Computed values

| formula | symmetry | system | functional | remark | nuclear quadrupole coupling constant C_Q of ⁷³Ge [MHz] |
|---|---|---|---|---|---|
| alpha-quartz GeO2 | P3121 | interstitial H, charge 0, spin 1/2, about C1 symmetry, nucleus: Ge with 3 O at 1.78 to 1.82 Å, with the most spin | DD-PBE0 on HSE06 geometries | this charge is never the stable one; the sign means little, as η is near 1 | 28.4 |